| formula | space group | case | theory | remark | surface energy [J/m2] |
|---|---|---|---|---|---|
| Rb4KBaMg8Ga8(NO)F48·2H2O | P1 | (-111) surface | r2SCAN meta-GGA | may be polar | 0.70 |